Calculated properties

Compound	Case	Theory	Remark	Result
SiClF₃ on Si-terminated TaSi₂(101̄2)	-	RPBE//rev-vdW-DF2	the same calculation in rev-vdW-DF2 missed its lab check	adsorption energy (negative if bound) 0.11 eV; formation energy (against HF(g), SiH4(g), HCl(g) and H2(g)) -4.05 eV
zincite (ZnO)	Cu_Zn–Hᵢ complex, defect charge of 0	r2SCAN	-	Bader charge of Zn (one atom 3.3 Å from the defect's centre) 1.27 e; Bader charge of Zn (mean over 2 atoms 3.4 Å from the defect's centre) 1.27 e; Bader charge of Zn (mean over 2 atoms 3.5 Å from the defect's centre) 1.26 e; Bader charge of O (one atom 3.7 Å from the defect's centre) -1.27 e; Bader charge of O (one atom 4.0 Å from the defect's centre) -1.27 e